[r²SCAN+rVV10] interfacial W in the Cu(111)/two-layer graphene coincidence supercell, one solute atom in 0.66 nm², cells matched 12:13 at the surfaces, in-plane twist 16.1°, graphene strains -1.5% and -1.5% (remark: not checked against measurements; an idealized interface, with no sites tried inside the graphene): free-surface segregation energy from a substitutional site in bulk Cu (negative if bound) (solute on the graphene fracture surface) = 5.62 eV
[rev-vdW-DF2] MoO₂Cl₂* → MoO₂Cl* + Cl* on Mo(110) precovered with 14.3 Al/nm², lateral cell area: 1.12 nm² (remark: this method missed its lab check on clean surfaces' barriers; it may split as it lands): activation energy from the adsorbed reactant = 0.23 eV
[harmonic transition-state theory on RPBE//rev-vdW-DF2] the reaction SiH2Cl2* → SiH2Cl* + Cl* on Si-terminated TaSi2(10-12) precovered with 7.9 CH3O per nm², 1.53 nm² cell (remark: the layer has a lower arrangement that the search missed; the saddle has no imaginary mode on a rigid slab; the surface itself rearranges; counts from the reactant's rearranged layer; the top may be too high, as its layer is in a higher form than the reactant's; the search may have missed a lower arrangement of the layer; may include a further rebuilding of the surface; a lower path, on which other bonds change too, may exist; the barrier may be too low, as DFT didn't follow the whole path): base-10 logarithm of the reaction probability per incident gas molecule at 300 °C, if not blocked by the layer = -26.7
[PBEsol] α-cristobalite SiO₂(101) with a single-silanol density of 4.9 nm⁻², band of the skeletal bend at C bonded to three C and Ru (2 modes per cell) at the reacting site before the step O-Ru(EtCp)* + N2H4 → O-Ru(NHNH2)* + EtCpH (earlier: Ru(EtCp)(dmpd) binds at O-H and loses dmpd as Hdmpd; dmpd = 2,4-dimethylpentadienyl), A_cell = 1.6 nm² (remark: not checked against measurements; another conformer than in r2SCAN+rVV10; rough, from few k-points): sum of the two in-plane components of the infrared intensity per cell = 5.3 km/mol
[r²SCAN+rVV10] FE PbZr₀.₅Ti₀.₅O₃ (tetragonal, P4mm, (001) orientation) contacted on both sides by TiN(001) electrodes shorted together, 17 cation planes thick, ending in (Zr,Ti)O2, ordered alloy, rock-salt TiN strained to fit the film, abrupt single-domain model, planes counted from the interface that the polarization points away from (remark: not checked against measurements; the electrode is strained by up to 5.5%): layer-averaged cation Bader charge (cation layer 13) = 2.45 e, layer-averaged cation Bader charge (cation layer 14) = 1.39 e, layer-averaged cation Bader charge (cation layer 15) = 2.43 e, layer-averaged cation Bader charge (cation layer 16) = 1.38 e, layer-averaged cation Bader charge (cation layer 17) = 2.18 e
[r²SCAN on HSE06 geometries] ZrHfO₄ (Pc), complex formed by substitutional La on the Hf site and substitutional Mg on the Hf site (La_Hf–Mg_Hf), polar orthorhombic phase, Hf and Zr in alternate (001) planes, charge 0, spin 1/2, about C1 symmetry, nucleus: O with 2 Hf at 2.08 to 2.14 Å, 1 O at 2.15 Å and 1 Zr at 2.22 Å, 2.15 Å from the atom with the most spin (remark: a lower, rearranged state exists): quadrupolar coupling constant χ of oxygen-17 = -4.96 MHz, spin density integrated over the atom's Voronoi cell = 0.365 electrons
[HSE06] ferroelectric LiNbO3 (R3c), Pb on Nb's site, with the pure elements as reservoirs (remark: a hybrid suits this metal reservoir poorly; not checked against measurements): E_form (EF at midgap) = 8.06 eV, q minimizing the formation energy E_f(q) at EF = Eg/2 above the VBM = -1 e, defect formation energy at the valence band maximum (q = +1) = 7.92 eV, defect formation energy at the valence band maximum (q = -1) = 10.63 eV, defect formation energy at the valence band maximum (q = -3) = 17.80 eV
[HSE06] rhombohedral AlLaO₃ (R-3c), complex formed by substitutional Si on the Al site and an O vacancy (Si_Al–V_O), most stable geometry for each charge state (remark: the pair may not be bound; not checked against measurements): (2+/+) level relative to the valence band maximum = 3.70 eV
[rev-vdW-DF2] N atom on the mixed Al/Co-terminated CoAl(110) surface bearing 6.6 Al(CH₃)/nm², lateral cell area: 0.91 nm²: d_min(N–Co), adsorbate N to surface Co = 1.77 angstrom, d_min(N–Al), adsorbate N to surface Al = 1.99 angstrom
[rev-vdW-DF2] C₆H₆ on Pt(111) (remark: this method missed its lab check on binding energies): harmonic-oscillator adsorption free energy at 10 Pa, 200 °C = -0.70 eV, harmonic-oscillator adsorption free energy at 10 Pa, 300 °C = -0.42 eV, harmonic-oscillator adsorption free energy at 10 Pa, 400 °C = -0.14 eV
[PBEsol on HSE06 geometries] Si₄O₅N₂ on (001) silicon, interstitial H (charge 0; spin moment 1 μB; at the interface; nearest its centre are H at 0.0 Å, Si at 1.5 Å and O at 2.4 Å) in a stack (remark: atoms' shifts narrowly missed their lab check; one small model of the interface; atoms move off their sites): change in initial-state Si 2p binding energy caused by the defect at one atom 3.3 Å from its centre = -0.21 eV, change in initial-state N 1s binding energy caused by the defect at one atom 3.6 Å from its centre = 0.01 eV, change in initial-state Si 2p binding energy caused by the defect at one atom 3.9 Å from its centre = 0.08 eV
[HSE06 on r²SCAN geometries] amorphous In-Zn oxide (In:Zn = 5:1), Zn atom (bonded to 5 O at 2.00 to 2.32 Å), defect-free, quenched sample 7 (remark: such values missed their lab check; a learned potential made the glass): ⁶⁷Zn quadrupole coupling C_Q (eQV_zz/h) = 24.8 MHz
[PBEsol] diffusion of O along the Rh(111)–α-Al₂O₃(0001) coincidence boundary, Al₂O₃ being Al-terminated, near-coincidence 3:1 cell, rotated through 30°, Al₂O₃ layer under -2.2% and -2.2% in-plane strain (remark: the same calculation in r2SCAN missed its lab check; an idealized interface; some host atoms leave their sites in the lowest form; the cell's two interfaces act on each other across the thin layer): interstitial O migration energy along [-101] = 0.98 eV, interstitial O migration energy along [1-21] = 0.98 eV
[PBE0-D3(BJ)/SMD//B3LYP-D4 with no outer waters] reaction [Ru(C₂O₄)(H₂O)₄] + C₂O₄²⁻ ⇌ [Ru(C₂O₄)₂(H₂O)₂]²⁻ + 2 H₂O in aqueous solution, ligand, in any protonation state: oxalate (remark: the same calculation in ωB97M-V/SMD missed its lab check; the method's mean absolute error on like measurements is 10.0 log units): log stability constant (log₁₀ K) at 25 °C = 11.0
[HSE06] alpha-Al₂O₃ (R-3c), substitutional Re on the Al site (Re_Al), most stable geometry for each charge state (remark: not checked against measurements): defect relaxation volume in charge state +1 at EF = E_VBM = 8.0 Å³, relaxation volume for q = +1, EF at the CBM = 16.2 Å³
[TASK on r²SCAN geometries] InGaZnO₄ (space group R3m) doped with 1.4×10²¹ cm⁻³ Re on 11.1% of the In sites, layered Ga/Zn ordering, periodically repeated neutral impurities, r2SCAN lattice of the pure host crystal, spin-orbit coupling not included (remark: the same calculation in HSE06 missed its lab check): m*_opt ∥ c (undoped host, rigid bands, same n) = 0.557 m0, m*_opt ⊥ c (undoped host, rigid bands, same n) = 0.444 m0
[DD-PBE0 on HSE06 geometries] beta-SiC, substitutional Mg on the Si site (Mg_Si), 3C polytype, charge 0, spin 1, about C3v symmetry, nucleus: Si with 4 C at 1.84 to 1.89 Å, 1.84 Å from the atom with the most spin, mean of 3 alike (remark: the isotropic part lacks core polarization): Fermi-contact hyperfine coupling a for silicon-29 = 10.4 MHz, ²⁹Si anisotropic hyperfine parameter b (with A∥ = a + 2b) = 0.20 MHz
[LC-ωPBE-D3(BJ)/SMD//B3LYP-D4] aqueous scission of the silicon–nitrogen bond in SiF₃-NHCH₃ (a molecular model for SiCN) by HF in the presence of H₃O⁺, associative reaction path, 1 M etchant as a preformed complex, 3 added explicit waters (remark: this method missed its lab check; no saddle was found, so a constrained structure stands in for it; in ωB97M-V/SMD it lies below a neighboring minimum, so is no barrier from that side): activation free energy from the separated reactants to the first transition state (Si–O bond formation) at 25 °C = 35.9 kJ/mol
[RPBE on r²SCAN+rVV10 geometries] short-circuited Mo(110)/Pca2_1-ZrO₂(001)/Mo(110) heterostructure, 8 cation planes thick, bcc Mo strained to fit the film, abrupt single-domain model, polarization counted from cubic fluorite, with 1/2 O removed for each outermost cation at its top interface, polarized away from the top interface (remark: not checked against measurements): out-of-plane E-field in the film (negative if depolarizing) = 0.4 MV/cm
[r²SCAN ΔSCF] a-InGaZnO (In:Ga:Zn = 4:1:1), O atom (of those within 4 Å) whose 1s level changes most at an O vacancy (charge +2) (remark: not checked against measurements; a learned potential made the glass; without the cell's charged background, about 0.2 eV higher per unit of positive charge; some sites include a lasting rearrangement of the glass): O 1s BE shift vs. the defect-free film's O mean (average of the 6 sites with 4 In as bonded neighbors) = 0.28 eV, O 1s BE shift vs. the defect-free film's O mean (average of the 4 sites with 1 In, 1 Ga, and 1 Zn nearest neighbors) = 0.23 eV
[r²SCAN on HSE06 geometries] monoclinic ZrO₂, complex formed by substitutional C on the O site and substitutional Cl on the O site (C_O–Cl_O), charge -2, spin 1/2, on the O site with 4 Zr at a mean 2.21 Å and the O site with 3 Zr at a mean 2.09 Å, about C1 symmetry, nucleus: Zr with 7 O at 2.02 to 2.31 Å, 3.27 Å from the atom with the most spin (remark: hardly checked against measurements for such a metal; the orbital term is left out, and may be large; the isotropic part lacks core polarization; in a test radical the isotropic part was over 25% off the all-electron value): b(⁹¹Zr) (axial hf coupling, A∥ = a + 2b) = -0.61 MHz
[ωB97M-V/SMD//B3LYP-D4 with no outer waters] monoanion [MoO₂(C₄H₄O₅)(OH)(H₂O)]⁻ in water solution, distorted octahedral, singlet, ligand bound by 1 alcohol O and 1 carboxyl O, protonated at carboxyl O; ligand, in any protonation state: L-malate: Mo–O Wiberg bond order to the ligand's alcohol group = 0.69, WBI(Mo–O_carboxyl) = 0.31, min. WBI(Mo=O) = 1.64, largest Wiberg bond order between Mo and an oxo ligand = 1.69, Mo–OH Wiberg bond index = 0.72, WBI(Mo–OH₂) = 0.15
[HSE06-D3(BJ) on r²SCAN+rVV10 geometries] single B atom on a pristine freestanding 1H-WSe₂ monolayer, at the transition state for permeation (remark: bonds of the sheet break open; the top is no saddle, but the path's highest minimum): total magnetic moment = 1 μ_B, calculated gap between the highest occupied and lowest unoccupied states at Γ for a sheet supercell of 81 atoms = 0.98 eV
[ωB97M-V/SMD//B3LYP-D4 with 12 explicit outer waters] aqueous [Ce(C2H3O2)2(OH)(H2O)3], dodecahedral, doublet, ligand bound by 4 carboxyl O; ligand, in any protonation state: acetate: intrinsic atomic orbital charge summed over the explicit outer waters = -0.13 e